Task: estimate the DFT-r2SCAN result for Ca4Zn2SbAsBi2 in #8.
Answer: lowest optical phonon at the zone centre (negative if imaginary) 50.01 cm⁻¹

Q: What does DFT-PBEsol give for Fr6Se2IBr in #187 (+2% biaxial strain in the (0001) plane)?
A: The lowest optical phonon at the zone centre (negative if imaginary) is -34.95 cm⁻¹, the mean electronic relative permittivity is 3.552 and the long-wavelength refractive index (mean over directions) is 1.885.

Q: What does DFT-HSE06 give for L12 CrPt3 (+1.5% biaxial strain in the (110) plane)?
A: The lowest optical phonon at the zone centre (negative if imaginary) is 111.8 cm⁻¹.

Task: estimate the PET-MAD-S 1.6 (machine-learned potential) result for KGa2F7 in #65.
Answer: lowest optical phonon at the zone centre (negative if imaginary) 98.14 cm⁻¹

Q: What does DFT-PBEsol give for Ti2HfNi in #123?
A: The lowest optical phonon at the zone centre (negative if imaginary) is 119.2 cm⁻¹, the resistivity from phonons at 300 K (in the basal plane) is 39.03 μΩ cm, the resistivity from phonons at 300 K (along c) is 47.17 μΩ cm, the electron-phonon coupling constant λ is 0.528 and the electrons' mean free path at 300 K is 3.060 nm.

Q: What does PET-OMAD-S (machine-learned potential) give for Hf5BN4 in #87 (at 3 GPa)?
A: The lowest optical phonon at the zone centre (negative if imaginary) is 131.9 cm⁻¹.

Q: What does PET-OMat-S (machine-learned potential) give for Ta2Mo3N5 in #187?
A: The lowest optical phonon at the zone centre (negative if imaginary) is 69.04 cm⁻¹.

Q: What does PET-OMAD-S (machine-learned potential) give for Ir3In in #139?
A: The lowest optical phonon at the zone centre (negative if imaginary) is 130.5 cm⁻¹.

Task: estimate the DFT-PBEsol result for GdScCu2O2Te2 in #99.
Answer: lowest optical phonon at the zone centre (negative if imaginary) 49.54 cm⁻¹

Task: estimate the DFT-r2SCAN result for BiCuO4 in #65 (+1% biaxial strain in the (001) plane, other dimensions held).
Answer: lowest optical phonon at the zone centre (negative if imaginary) 132.2 cm⁻¹

Q: What does DFT (LDA) give for CaLaSbTe in R3m?
A: The lowest optical phonon at the zone centre (negative if imaginary) is 95.35 cm⁻¹.

Task: estimate the DFT-r2SCAN result for In4GaP2As3 in #160.
Answer: lowest optical phonon at the zone centre (negative if imaginary) 34.76 cm⁻¹, mean lattice thermal conductivity at 300 K 20.45 W/(m K), lattice thermal conductivity across the c axis at 300 K 21.52 W/(m K) and mean lattice thermal conductivity at 300 K with a single isotope of each element 20.54 W/(m K)

Task: estimate the DFT-r2SCAN result for MgYCuZn in #216 (on the lattice of MgScCuZn).
Answer: lowest optical phonon at the zone centre (negative if imaginary) 125.3 cm⁻¹

Task: estimate the DFT-PBEsol result for MgRuPdIn in #216 (-0.8% biaxial strain in the (111) plane).
Answer: lowest optical phonon at the zone centre (negative if imaginary) 157.2 cm⁻¹

Q: What does DFT-PBEsol give for LaPdSb in #216?
A: The lowest optical phonon at the zone centre (negative if imaginary) is 113.8 cm⁻¹.

Task: estimate the HISS result for RaPbSe2 in #166.
Answer: lowest optical phonon at the zone centre (negative if imaginary) 29.89 cm⁻¹